First-principles data

## Ga2MgSiAs4 (I-42m), (110) surface, top layer MgSiAs2, then As and, on the other side, top layer As, then 2 Ga
r2SCAN results
mean E_surf: 0.71 J m⁻²
bulk CBM minus lowest unoccupied surface-state energy: 0.50 eV
azimuthally averaged mean surface stress (tensile > 0): 0.7 N/m

## Y3Mg5 (Cmmm), (110) surface, ending in 2 Mg over YMg and, on the other side, ending in YMg over YMg and YMg
r2SCAN results
mean E_surf: 1.02 J m⁻²
azimuthally averaged mean surface stress (tensile > 0): 0.2 N/m

## Pr5GeSi2 (I4/mcm), (110) surface, top layer 2 Pr, then Pr2Ge2 and, on the other side, top layer Si, then Pr4Si2
r2SCAN results
mean E_surf: 1.13 J m⁻²
azimuthally averaged mean surface stress (tensile > 0): 0.8 N/m

## IrRuBiBa3O9 (Cc), (110) surface, top layer BaBi1.5 (out of Ba2Bi2), then O, 2 O and 2 O and, on the other side, top layer BaBi0.5 (out of Ba2Bi2), then O and 2 O
r2SCAN results
mean E_surf: 0.70 J m⁻²
azimuthally averaged mean surface stress (tensile > 0): 1.0 N/m

## La2CuSbS5 (Ima2), (100) surface, ending in half a plane of S over LaCu and, on the other side, ending in half a plane of S over LaSbS
r2SCAN results
mean E_surf: 0.70 J m⁻²
azimuthally averaged mean surface stress (tensile > 0): 0.0 N/m

## Cu3AsSe3S (Cm), (110) surface, top layer a half-occupied layer of Cu, then Se and Cu
r2SCAN results
mean E_surf: 0.38 J m⁻²
azimuthally averaged mean surface stress (tensile > 0): -0.1 N/m

## AlZnLa2 (P4/mmm), (001) surface, top layer Zn, then La and, on the other side, top layer La, then Al
r2SCAN results
mean E_surf: 1.08 J m⁻²
azimuthally averaged mean surface stress (tensile > 0): 0.8 N/m

## YMnRuGe2 (I-4m2), (103) surface, ending in Mn over Ge and, on the other side, ending in Ru over Ge
r2SCAN results
mean E_surf: 1.36 J m⁻²
azimuthally averaged mean surface stress (tensile > 0): 0.3 N/m

## Zn2SnSiP4 (I-4), (001) surface, ending in half a plane of ZnSn over 2 P
r2SCAN results
mean E_surf: 1.07 J m⁻²
bulk CBM minus lowest unoccupied surface-state energy: 0.31 eV
azimuthally averaged mean surface stress (tensile > 0): 2.2 N/m

## Cu2Zr2Si2AsP (P4mm), (101) surface, top layer a half-occupied layer of As, then CuSi and, on the other side, top layer a half-occupied layer of As, then P
r2SCAN results
mean E_surf: 1.77 J m⁻²
azimuthally averaged mean surface stress (tensile > 0): 1.9 N/m

## L12 Pt3Zr, (110) surface, top layer ZrPt, then 2 Pt and, on the other side, top layer 2 Pt, then ZrPt
r2SCAN results
mean E_surf: 2.37 J m⁻²
azimuthally averaged mean surface stress (tensile > 0): 0.9 N/m

## RhHf (Pm-3m), (100) surface, top layer Rh, then Hf and, on the other side, top layer Hf, then Rh
r2SCAN results
mean E_surf: 2.33 J m⁻²
azimuthally averaged mean surface stress (tensile > 0): 1.0 N/m

## SnAgLu (P-62m), (0001) surface, top layer Lu3Sn, then Ag3Sn2 and, on the other side, top layer Ag3Sn2, then Lu3Sn
r2SCAN results
mean E_surf: 1.40 J m⁻²
azimuthally averaged mean surface stress (tensile > 0): 1.5 N/m

## CsSbClF3 (I-42m), (112) surface, ending in Cs over 2 Cl and, on the other side, ending in SbF2 over 2 F
r2SCAN results
mean E_surf: 0.17 J m⁻²
azimuthally averaged mean surface stress (tensile > 0): 0.0 N/m

## PdK2RbF5 (P4/mbm), (101) surface, top layer F, then F, RbPd (out of RbPdF) and F and, on the other side, top layer F (out of RbPdF), then F, K, K and F
r2SCAN results
mean E_surf: 0.43 J m⁻²
position of filled surface states above the valence band edge: 0.90 eV
azimuthally averaged mean surface stress (tensile > 0): -0.2 N/m

## InPt4Tb (F-43m), (111) surface, top layer In, then Pt and, on the other side, top layer 3 Pt, then Tb
r2SCAN results
mean E_surf: 1.41 J m⁻²
azimuthally averaged mean surface stress (tensile > 0): 1.5 N/m

## Y2Ni3PdGa4 (P-4m2), (001) surface, ending in Y over Ni and, on the other side, ending in Ga over NiPd
r2SCAN results
mean E_surf: 1.57 J m⁻²
azimuthally averaged mean surface stress (tensile > 0): 1.2 N/m

## AlAuTa2 (I4/mmm), (101) surface, top layer a half-occupied layer of Ta, then Au and, on the other side, top layer a half-occupied layer of Ta, then Al
r2SCAN results
mean E_surf: 2.55 J m⁻²
azimuthally averaged mean surface stress (tensile > 0): 1.2 N/m

## AgPt5Si (P4/mmm), (001) surface, top layer PtAg, then 2 Pt and, on the other side, top layer 2 Pt, then Si
r2SCAN results
mean E_surf: 1.59 J m⁻²
azimuthally averaged mean surface stress (tensile > 0): 3.6 N/m

## Rh5Mg2GeB2 (P4/mbm), (100) surface, top layer B, then Rh and, on the other side, top layer Mg, then Rh
r2SCAN results
mean E_surf: 2.04 J m⁻²
azimuthally averaged mean surface stress (tensile > 0): 1.4 N/m

## La2CuGe6 (Amm2), (001) surface, ending in 2 Ge over 2 Ge and Cu and, on the other side, ending in La over Ge, Ge, La and Cu
r2SCAN results
mean E_surf: 1.09 J m⁻²
azimuthally averaged mean surface stress (tensile > 0): 0.7 N/m

## Pd9Zr5P7 (Amm2), (011) surface, top layer a half-occupied layer of P, then Pd
r2SCAN results
mean E_surf: 1.49 J m⁻²
azimuthally averaged mean surface stress (tensile > 0): 1.9 N/m

## ThTe (Pm-3m), (111) surface, ending in Th over Te and, on the other side, ending in Te over Th
r²SCAN+rVV10 results
mean E_surf: 1.27 J m⁻²
azimuthally averaged mean surface stress (tensile > 0): 1.7 N/m

## CaB4 (P4/mbm), (110) surface, top layer Ca2B2, then B and, on the other side, top layer B, then 2 B
r2SCAN results
mean E_surf: 2.25 J m⁻²
azimuthally averaged mean surface stress (tensile > 0): -0.2 N/m